Within r2SCAN+rVV10, Fe_2 on single-layer MoTe2 (adsorbed without reacting with the surface) (remark: this method missed its lab check; an atom lies within the surface; rests on an intact structure that is metastable against reacting with the surface) is found to have an energy of the heaped or upright form relative to the flat-lying form of -1.14 eV.